ωB97M-V//ωB97X-D3(BJ) gives gaseous W(O)H (name: hydridooxotungsten) (remark: not checked against measurements) an ionisation energy (vertical) of 8.39 eV, an adiabatic ionisation potential (AIP) of 7.93 eV, a vertical electron affinity of 1.45 eV, an electron affinity (adiabatic) of 1.48 eV and a first VDE of the corresponding monoanion of 1.50 eV.